Computed values

r2SCAN run on TiHfC (Pmmn) finished: absorption of a small sphere in water (400 to 700 nm) = 16 μm²/μm³, absorption of a small sphere in water (700 to 1350 nm) = 6.5 μm²/μm³
r2SCAN run on Cu4SbP10 (R3m) finished: absorption of a small sphere in water (400 to 700 nm) = 9.2 μm²/μm³, absorption of a small sphere in water (700 to 1350 nm) = 4.6 μm²/μm³
r2SCAN run on Zn6Zr2Hf (P6/mmm) finished: absorption of a small sphere in water (400 to 700 nm) = 18 μm²/μm³, absorption of a small sphere in water (700 to 1350 nm) = 6.7 μm²/μm³
r2SCAN run on Al17Au3La5 (I4mm) finished: absorption of a small sphere in water (400 to 700 nm) = 13 μm²/μm³, absorption of a small sphere in water (700 to 1350 nm) = 4.4 μm²/μm³
r2SCAN run on Zn4IrHf5 (P4/mmm) finished: absorption of a small sphere in water (400 to 700 nm) = 14 μm²/μm³, absorption of a small sphere in water (700 to 1350 nm) = 4.2 μm²/μm³
r2SCAN run on PtCu15Au4 (P4/mmm) finished: absorption of a small sphere in water (400 to 700 nm) = 25 μm²/μm³, absorption of a small sphere in water (700 to 1350 nm) = 2.5 μm²/μm³
r2SCAN run on Al3Ru4Si (R-3m) finished: absorption of a small sphere in water (400 to 700 nm) = 21 μm²/μm³, absorption of a small sphere in water (700 to 1350 nm) = 7.5 μm²/μm³
r2SCAN run on Ru3Sr4O10 (Cmce) finished: absorption of a small sphere in water (400 to 700 nm) = 8.3 μm²/μm³, absorption of a small sphere in water (700 to 1350 nm) = 19 μm²/μm³
r2SCAN run on Fe2UP2 (I4/mmm) finished: absorption of a small sphere in water (400 to 700 nm) = 16 μm²/μm³, absorption of a small sphere in water (700 to 1350 nm) = 4.7 μm²/μm³
r2SCAN run on RhLaAsN (P4/nmm) finished: absorption of a small sphere in water (400 to 700 nm) = 10 μm²/μm³, absorption of a small sphere in water (700 to 1350 nm) = 7.2 μm²/μm³
r2SCAN run on ScTh2B6C3 (P6/mmm) finished: absorption of a small sphere in water (400 to 700 nm) = 19 μm²/μm³, absorption of a small sphere in water (700 to 1350 nm) = 8.9 μm²/μm³
r2SCAN run on ScTi2TaC4 (I4/mmm) finished: absorption of a small sphere in water (400 to 700 nm) = 13 μm²/μm³, absorption of a small sphere in water (700 to 1350 nm) = 6.2 μm²/μm³